When U<sub>2</sub>RhGa<sub>3</sub> (Cm) is calculated with r2SCAN, the average vacancy-set energy is 1.29 eV. We ran r2SCAN on MnFeGe (P-3m1) and found that its average vacancy-set energy is 0.68 eV.